First-principles data

Task: estimate the r2SCAN result for iron rhodium silicide (Fe₃Rh₃Si₂) in Pmmm.
Answer: bulk modulus K 219 GPa

Q: What does RPBE give for AsSeTh(001) surface in P4/nmm?
A: The oxygen adsorption energy calculated with the RPBE functional is -0.086 eV, the RPBE-calculated adsorption energy E_ads for OOH is 2.54 eV and the RPBE-calculated ΔE_ads(O) − ΔE_ads(OOH) is -2.63 eV.

Q: What does r2SCAN give for TcNi₂ intermetallic in Immm?
A: The elongation of the equilibrium crystal habit is 1.011, the degree of flatness of the equilibrium particle shape is 1.06, the area fraction of the dominant facet family in the Wulff shape is 38 %, the area-weighted mean surface energy from the Wulff construction is 2.61 J/m^2, the ΔEf (5 nm particle) is 0.260 eV per atom and the degree of sphericity of the equilibrium crystal habit is 0.94.

Q: What does r²SCAN+rVV10 give for radium tungsten oxide (Ra₂WO₅) in Pnma?
A: The net magnetization is 0.00 μ_B/atom.

Task: estimate the r²SCAN+rVV10 result for copper zirconium selenide (Cu₂ZrSe₃) in C2/m.
Answer: shear modulus 26 GPa and Young's modulus E 67 GPa

Q: What does r2SCAN give for ZnCN₂ (zinc carbodiimide) in R3̄m?
A: The E_f is -0.10 eV per atom.

Task: estimate the r2SCAN result for sodium strontium manganese nitride (Na₃SrMnN₃) in R3̄.
Answer: volumetric mass density 3.54 g/cm^3, energy relative to competing phases 123 meV atom⁻¹ and energy of cohesion 3.20 eV per atom

Q: What does HSE06 give for Hf₃O₁₃Pb₄Te in R3m?
A: The average volume per atom is 14.6 Å³ per atom.

Q: What does r²SCAN+rVV10 give for the (100) face of SbBr₃ (antimony(III) bromide) in Pnma?
A: The surface formation energy is 0.15 J/m^2.

Q: What does r2SCAN give for yttrium iridium germanide (Y₂IrGe₂) in C2/m?
A: The net magnetization is 0.00 μ_B/atom.

Q: What does r²SCAN+rVV10 give for the (001) surface of orthorhombic LaInO3 in Pnma?
A: The surface formation energy is 1.44 J/m^2.

Q: What does r2SCAN give for LiSc₂Rh₃ intermetallic in P3̄m1?
A: The elongation of the equilibrium crystal habit is 1.03, the degree of flatness of the equilibrium particle shape is 1, the area-weighted mean surface energy from the Wulff construction is 1.793 J/m^2, the ΔEf (5 nm particle) is -0.569 eV per atom and the degree of sphericity of the equilibrium crystal habit is 0.97.

Q: What does r2SCAN give for the (112̄0) face of Co₃Al₄ intermetallic in R3̄m?
A: The surface formation energy is 1.98 J/m^2.

Q: What does r²SCAN+rVV10, against HSE06's band edges give for interstitial F in PtS2 in P-3m1 (remark: relaxed again to a c axis 8% longer than its try's)?
A: The donor ionisation energy (EC − ED) is 0.55 eV, the EA − EV is 0.67 eV and the ionisation energy of the defect's deepest level with respect to the closer band edge is 0.55 eV.

Q: What does the study of a defect in DD-RSH-CAM (with r²SCAN+rVV10's lattice and size correction) give for the oxygen vacancy in calcium tin oxide (CaSn₂O₃) in Pnma?
A: The ΔE between deepest V_anion level and nearest band edge (DD-RSH-CAM) is 0.89 eV and the donor ionisation energy EC − ED calculated with DD-RSH-CAM is 0.80 eV.

Task: estimate the r2SCAN result for the (111) surface of Y2GeAs in Cmcm.
Answer: surface formation energy 0.84 J/m^2

Task: estimate the r2SCAN result for vanadium gallium nitride (V₃GaN) in Cmcm (spin polarization neglected).
Answer: average volume per atom 11.8 Å³ per atom

Q: What does r2SCAN give for the (0001) face of sodium copper antimonide (NaCu₄Sb₂) in R3̄m?
A: The electron work function is 2.01 eV.

Q: What does r2SCAN give for YIr3 in R-3m?
A: The root mean square Fermi velocity is 2.67 10⁵ m/s, the intraband plasma frequency for a-axis polarisation is 2.97 eV, the ωp (E ∥ b) is 2.97 eV and the plasma frequency ωp along c is 3.39 eV.

Q: What does r2SCAN give for C₄N₅S₃ in P2₁/c?
A: The electronic dielectric permittivity εel (r2SCAN meta-GGA) is 6.52.

Task: estimate the r²SCAN+rVV10 result for the (100) surface of SnNb2O6 in C2/c.
Answer: CBM depth below vacuum (semi-local functional) 3.37 eV and semilocal ionisation potential IP = E_vac − EV 5.25 eV

Task: estimate the r2SCAN result for yttrium aluminum technetium oxide (Y₂₄Al₇TcO₄₈) in P1.
Answer: computed energy gap 1.03 eV

Task: estimate the r2SCAN result for orthorhombic scandium(III) molybdate.
Answer: volumetric mass density 3.06 g/cm^3, energy relative to competing phases -67 meV atom⁻¹ and energy of cohesion 6.14 eV per atom

Q: What does r2SCAN give for As₃SeZr₂(001) surface in P4/nmm?
A: The electron work function is 4.55 eV.

Task: estimate the RPA on RPBE's orbitals, for r²SCAN+rVV10's lowest face result for Zr2CuSb3 in P-4m2.
Answer: surface energy γ (RPA) 0.90 J/m^2

Task: estimate the r2SCAN result for the (0001) face of holmium niobium boride (HoNbB₄) in P6/mmm (remark: on (0001), next to Ho).
Answer: r2SCAN NH₃* dissociation barrier 0.69 eV, DFT-r2SCAN energy of side-by-side NH₃ dissociation products -3.16 eV and NH₃ dissociation TS energy (r2SCAN) -0.402 eV

Q: What does r²SCAN+rVV10 give for Zr3Zn5 in P4/mmm?
A: The area-weighted mean surface energy from the Wulff construction is 1.719 J/m^2, the area fraction of the dominant facet family in the Wulff shape is 31 %, the degree of flatness of the equilibrium particle shape is 1.14, the elongation of the equilibrium crystal habit is 1, the degree of sphericity of the equilibrium crystal habit is 0.94 and the ΔEf (5 nm particle) is 0.001 eV per atom.

Task: estimate the r2SCAN result for NbPd6Al in P4/mmm.
Answer: shear modulus 88 GPa and Young's modulus E 230 GPa

Task: estimate the r2SCAN result for Sr5YO6 in C2/m.
Answer: bulk modulus K 102 GPa

Task: estimate the HSE06 result for Cd2SeS in P3m1.
Answer: computed Eg^dir 1.69 eV, bandgap calculated with spin–orbit coupling (SOC) 1.57 eV, volumetric mass density 5.13 g/cm^3 and energy relative to competing phases 8 meV atom⁻¹

Q: What does r2SCAN give for TaMnIr₂ intermetallic in I4/mmm?
A: The maximum local magnetic moment is 3.88 μ_B, the saturation magnetic polarisation Js is 0.00 T, the absolute spin polarisation at the Fermi level is 0.00 % and the energy advantage of parallel spin alignment over the best alternative arrangement is -85 meV per magnetic atom.

Q: What does r2SCAN give for chalcopyrite GeSb₂Zn(101) surface in I4̄2d?
A: The surface formation energy is 0.62 J/m^2.